Calculated properties

Crystal  Symmetry  Case  Method  Density of states within about 0.4 eV of the Fermi energy [states/eV per atom]
Cs2NbBr2I4  #139  neutral Cs-site vacancy, 36-atom supercell  r2SCAN  0.769
Zr5BSn3  #193  neutral Sn-site vacancy, 36-atom supercell  HISS  0.532
PdSn4  #12  Au substituting for Pd, 1 out of 6  BEEF-vdW  0.448
Ni7GaP2  I4/mmm  neutral Ni vacancy (12-fold site), 50-atom cell  PBEsol  0.533
Ta3In  #223  neutral Ta-site vacancy, 32-atom supercell  SOGGA11  1.106
Y2Au2Si3  #11  neutral Si-site vacancy (6-fold site), 28-atom supercell  HSEsol  0.248
Hf5Ge3  P63/mcm  Sb substituting for Ge, 1 in 12  HSE12s  0.413
HfIrIn  P-62m  neutral Ir-on-In antisite, 27-atom cell  HSE06  0.371
Ba2SrIn  #1  -  MS1  1.236
La2Ir4SbAs3  #115  -  PBEsol  0.504
Ag2Cu3  #69  -  OFR2  0.280
Sr2CaAg2Al7  #12  neutral Al-site vacancy (site 1 of 3), 36-atom supercell  vdW-DF-cx  0.443